Simulation summary

At the HSE06 level, a (010) thin film of calcium lead telluride CaPb2Te3 (ca. 10 Å thick, outermost calcium exchanged for barium) shows a calculated Eg^dir of 1.703 eV. According to PET-MAD-S 1.6 (machine-learned potential), the (001) surface of CaLa4Te5 [I4/mmm] (16.0 Å film) has a surface energy per unit area of 0.42 J/m2. At the PBEsol level, neutral antisite tellurium on the cadmium sublattice in triclinic CdIn2SeTe3 [No. 1] (vs. pure elements, 35 atoms/cell) shows a formation energy of 2.02 eV. According to HSE06, a neutral Y-on-Pd antisite (site 4 of 4) in Y2TaPd9 [P4/mmm] (24-atom cell, from the pure elements) (remark: doubtful: it includes the strain energy of another functional's geometry) has a formation energy of 2.43 eV.